Computed values

GaSb, sheet / DFT-PBE (remark: doubtful) / DOS within ~0.2 eV of EF 0.194 states/eV per atom
TeSe3 (P4/mmm) / DFT (r2SCAN) (remark: doubtful) / DOS within ~0.2 eV of EF 0.504 states/eV per atom
trigonal HfSi2C3 (P3m1) / PET-OMAD-S (machine-learned potential) (remark: doubtful: it includes the strain energy of another functional's geometry) / E_form 0.4 eV per atom
orthorhombic In3PSb2 (Imm2), uniaxial strain ∥ [100]: +0.75% / MACE-MPA-0 (machine-learned potential) / energy relative to the unstrained structure 0.315 meV per atom / axial stress under uniaxial loading (tensile positive) 0.411 GPa
Sc2InAlO6 (R3), +2% biaxial strain in the (0001) plane, other dimensions held / BLYP / calculated energy gap 3.7 eV
cubic SnH2 (Fm-3m) / DFT-PBE / DOS within ~0.2 eV of EF 0.220 states/eV per atom / average vF 9.527 10⁵ m/s
3C-AlN, uniaxial strain ∥ [111]: +0.8% / PW91 / energy relative to the unstrained structure 0.880 meV per atom / axial stress under uniaxial loading (tensile positive) 3.269 GPa
rhombohedral AgAsSe2 (R-3m) / DFT (LDA) / calculated energy gap 0.0 eV; vs measured: AgAsSe2 (rocksalt (B1), Fm-3m): band gap 0.9 eV
FeBi2Se4, sheet, +6% biaxial strain in its plane / DFT (LDA) / vacuum work function 5.4 eV
AgCuCd (Imma) / DFT-PBEsol / average volume per atom 16 Å3/atom
monoclinic Ga8P3As2Sb3 (Pm), under biaxial strain of +2.4% in the (100) plane, other dimensions fixed / DFT-PBE / energy relative to the unstrained structure 11.66 meV per atom / mean in-plane stress (negative in compression) 3.099 GPa
orthorhombic SiGe7 (Pmm2), shear strain of +2.25% between the [100] and [010] directions / DFT (LDA) / lowest zone-centre optic mode frequency (negative when imaginary) 76.91 1/cm